We ran CCSD(T)//ωB97X-D3(BJ) on dissociative electron attachment to gas-phase TaF5(PH3) yielding F⁻ and TaF4(PH3) (remark: not checked against measurements) and found that its thermodynamic threshold energy at 0 K is 2.88 eV.